Calculated properties

With r²SCAN+rVV10, from the optical spectrum, we obtain for orthorhombic Na1 Te3 (Cmcm, no. 63) a ħω_p (Drude) of 7.78 eV.
With r²SCAN+rVV10, we obtain for ZrNI (R-3m) a formation energy of -1.65 eV/atom.
With r²SCAN, we obtain for orthorhombic O10 Pb2 Ta3 Tl1 (Cmcm, no. 63) an effective mass of electrons of 1.24 mₑ.
Calculations on trigonal Br1 Cl4 Ge1 (P-3, no. 147) with optB86b-vdW yield a V/N of 35.7 A^3/atom.
Calculations on monoclinic I5 La1 Tl2 (P21/m, no. 11) with r²SCAN+rVV10 yield a formation energy of -1.22 eV/atom.
Calculations on hexagonal B1 Cs1 O4 Zr1 (P-62m, no. 189) with r²SCAN yield a density of 4.72 g/cc, an energy relative to competing phases of 42 meV per atom and a cohesive energy (E_coh) of 6.37 eV/atom.
Calculations on tetragonal Bi2 Li3 Pd2 (P-4m2, no. 115) with r²SCAN yield a spectral width of the transparent region above the lowest plasmon frequency of 0.00 eV, a hyperbolic window width ΔE of 0.00 eV, a CIELAB chroma of 54, a L* of 79, an a* of 15 and a colour coordinate b* of 52.
With r²SCAN, we obtain for hexagonal As1 K1 Sn1 (P63mc, no. 186) a formation energy of -0.50 eV/atom.